When MnAuSe2 in Ibam is calculated with r²SCAN+rVV10, the magnitude of ms(Mn) with SOC is 3.53 Bohr magnetons.
We ran r²SCAN+U+rVV10 on WF5 in C2/c, no. 15 and found that its magnitude of ms(W) with SOC is 0.41 Bohr magnetons and its total spin magnetic moment with spin-orbit coupling is 0.97 μB per formula unit.
We ran r²SCAN+U on Ce3CI5 in P-1 and found that its magnitude of ms(Ce) with SOC is 1.00 Bohr magnetons.
We ran r²SCAN on K3EuSb2O6 in P-3m1, no. 164 and found that its magnitude of ms(Eu) with SOC is 5.93 Bohr magnetons and its total spin magnetic moment with spin-orbit coupling is 5.98 μB per formula unit.
When Tl3CuF6 in I4/mmm, no. 139 is calculated with r²SCAN+U, the magnitude of ms(Cu) with SOC is 0.73 Bohr magnetons.
We ran r²SCAN+U on Cs2UI4F2 in C2/m, no. 12 and found that its magnitude of ms(U) with SOC is 1.48 Bohr magnetons and its total spin magnetic moment with spin-orbit coupling is 1.91 μB per formula unit.
When Rb2CeThSe4 in P2/m, no. 10 is calculated with r²SCAN+rVV10, the magnitude of ms(Ce) with SOC is 1.13 Bohr magnetons.
When YbNi2Si2 in I4/mmm, no. 139 is calculated with r²SCAN, the magnitude of ms(Yb) with SOC is 0.16 Bohr magnetons.
When Ti2IrAl3 in P63/mmc, no. 194 is calculated with r²SCAN, the magnitude of ms(Ti) with SOC is 0.88 Bohr magnetons and the total spin magnetic moment with spin-orbit coupling is 2.25 μB per formula unit.
When FeRhAu2 in P4mm, no. 99 is calculated with r²SCAN, the magnitude of ms(Fe) with SOC is 3.30 Bohr magnetons, the magnitude of ms(Rh) with SOC is 0.83 Bohr magnetons and the total spin magnetic moment with spin-orbit coupling is 4.12 μB per formula unit.
We ran r²SCAN+U on Tl2PuCl6 in C2/m, no. 12 and found that its magnitude of ms(Pu) with SOC is 3.68 Bohr magnetons and its total spin magnetic moment with spin-orbit coupling is 3.85 μB per formula unit.
We ran r²SCAN+rVV10 on Tl3Ce2CrSe6 in C2/m, no. 12 and found that its magnitude of ms(Ce) with SOC is 0.97 Bohr magnetons, its magnitude of ms(Cr) with SOC is 3.07 Bohr magnetons and its total spin magnetic moment with spin-orbit coupling is 4.98 μB per formula unit.
When Bi2(O2)F6 in P21/c, no. 14 is calculated with r²SCAN, the magnitude of ms(O) with SOC is 0.56 Bohr magnetons.
When CsCmO3 in Pm-3m, no. 221 is calculated with r²SCAN, the Cm spin moment magnitude (with SOC) is 5.10 Bohr magnetons, the magnitude of ms(O) with SOC is 0.26 Bohr magnetons and the total spin magnetic moment with spin-orbit coupling is 4.84 μB per formula unit.
When La2CoPtO6 in R-3, no. 148 is calculated with r²SCAN+U, the magnitude of ms(Co) with SOC is 2.55 Bohr magnetons.
We ran r²SCAN+U on mottramite (PbCuVO4(OH)) and found that its magnitude of ms(Cu) with SOC is 0.72 Bohr magnetons.
When MnPd2Pt9 in P4/mmm, no. 123 is calculated with r²SCAN, the magnitude of ms(Mn) with SOC is 4.06 Bohr magnetons and the total spin magnetic moment with spin-orbit coupling is 4.79 μB per formula unit.
We ran r²SCAN on V5WMn6 in Cmmm, no. 65 and found that its magnitude of ms(V) with SOC is 2.02 Bohr magnetons, its magnitude of ms(W) with SOC is 0.96 Bohr magnetons, its magnitude of ms(Mn) with SOC is 2.65 Bohr magnetons and its total spin magnetic moment with spin-orbit coupling is 2.06 μB per formula unit.
We ran r²SCAN on Ca2AgHgF8 in P-1 and found that its magnitude of ms(Ag) with SOC is 0.58 Bohr magnetons.
We ran r²SCAN+rVV10 on NaPbNpCl6 in P-31c, no. 163 and found that its magnitude of ms(Np) with SOC is 3.55 Bohr magnetons.
We ran r²SCAN+rVV10 on K2PbPuCl8 in Pmmm, no. 47 and found that its magnitude of ms(Pu) with SOC is 3.78 Bohr magnetons and its total spin magnetic moment with spin-orbit coupling is 3.86 μB per formula unit.
We ran r²SCAN on K3Ba2NpO6 in C2/m, no. 12 and found that its magnitude of ms(Np) with SOC is 1.71 Bohr magnetons and its total spin magnetic moment with spin-orbit coupling is 1.87 μB per formula unit.
When LiAgPuCl6 in P-31c is calculated with r²SCAN+rVV10, the magnitude of ms(Pu) with SOC is 3.71 Bohr magnetons and the total spin magnetic moment with spin-orbit coupling is 3.86 μB per formula unit.
We ran r²SCAN+U on KCaNpCl6 in P-31c, no. 163 and found that its magnitude of ms(Np) with SOC is 3.58 Bohr magnetons and its total spin magnetic moment with spin-orbit coupling is 3.88 μB per formula unit.
We ran r²SCAN on LaMgSn in P4/nmm and found that its magnitude of ms(La) with SOC is 0.32 Bohr magnetons and its total spin magnetic moment with spin-orbit coupling is 0.86 μB per formula unit.
We ran r²SCAN on Ca3Pu2MoN6 in C2/m, no. 12 and found that its magnitude of ms(Pu) with SOC is 3.62 Bohr magnetons and its magnitude of ms(Mo) with SOC is 0.87 Bohr magnetons.
When Ca2ScUS6 in P21/c, no. 14 is calculated with r²SCAN, the magnitude of ms(U) with SOC is 1.07 Bohr magnetons.
We ran r²SCAN on TiMnSn in P63/mmc, no. 194 and found that its magnitude of ms(Ti) with SOC is 1.30 Bohr magnetons, its magnitude of ms(Mn) with SOC is 3.58 Bohr magnetons and its total spin magnetic moment with spin-orbit coupling is 2.02 μB per formula unit.
When Zr4CoNiSb2 in Pm, no. 6 is calculated with r²SCAN, the magnitude of ms(Co) with SOC is 1.25 Bohr magnetons.
We ran r²SCAN on La2CoIr4P3 in P-4m2, no. 115 and found that its magnitude of ms(Co) with SOC is 2.04 Bohr magnetons and its total spin magnetic moment with spin-orbit coupling is 2.46 μB per formula unit.
We ran r²SCAN on Cs3NaOs2O9 in P63/mmc, no. 194 and found that its magnitude of ms(Os) with SOC is 0.32 Bohr magnetons.
When Na3Ce3ThS8 in R-3m is calculated with r²SCAN+rVV10, the magnitude of ms(Ce) with SOC is 0.98 Bohr magnetons and the total spin magnetic moment with spin-orbit coupling is 0.99 μB per formula unit.